Computed values

Formula  Space group  Case  Functional  Result
S2Sb  C2/m, no. 12  2D slab, 1 layer  optB88-vdW  ionization potential 5.02 eV
CaF6Mn  C2/m, no. 12  (010) surface plane, 5.7 Å film  DFT-LDA  highest spin magnetic moment among all atomic sites 2.756 μB